First-principles data

formula & case & theory & result \\
\hline
first transition state in the aqueous cleavage of the Sn-O bond of Sn(OH)3-OGa(OH)2(H2O) (a cluster model of an oxide of In, Ga, Zn or Sn, such as IGZO or ITO) by F⁻ & 3 further explicit waters, etchant at 1 mol/L, a path on which the metal first binds the new group; at this point: Sn-F forms and H transfer & B3LYP-D4/C-PCM & Sn-O distance (bond to the leaving group) 2.153 Å; magnitude of the imaginary frequency 69 cm-1; Sn-F distance (forming bond) 2.978 Å; angle between the forming bond and the bond to the leaving group 87 degrees \\
first intermediate in the aqueous cleavage of the Sn-O bond of Sn(OH)3-OZn(OH)(H2O)2 (a cluster model of an oxide of In, Ga, Zn or Sn, such as IGZO or ITO) by HF with H3O⁺ & 3 further explicit waters, etchant at 1 mol/L, its parts already together, a path on which the metal first binds the new group; at this point: with the bond whole and a new group other than water on the metal & B3LYP-D4/C-PCM & Sn-O distance (bond to the leaving group) 2.120 Å; Sn-F distance (new bond) 2.016 Å; angle between the new bond and the bond to the leaving group 170 degrees \\
TS2 structure for aqueous-phase Sn–O scission of Sn(OH)3-OSn(OH)3 (a molecular model of SnO2) by the HF2⁻ anion & 1 further explicit water, etchant at 1 mol/L, a path on which the metal first binds the new group; at this point: H transfer & B3LYP-D4/C-PCM & Sn-O distance (bond to the leaving group) 2.070 Å; magnitude of the imaginary frequency 118 cm-1 \\
first intermediate in the aqueous cleavage of the Sn-O bond of Sn(OH)3-OSn(OH)3 (a cluster model of SnO2) by two HF & 3 further explicit waters, etchant at 1 mol/L, its parts already together, a path on which the metal first binds the new group; at this point: with the bond whole and a new group other than water on the metal & B3LYP-D4/C-PCM & Sn-O distance (bond to the leaving group) 2.102 Å; Sn-F distance (new bond) 2.005 Å; angle between the new bond and the bond to the leaving group 86 degrees \\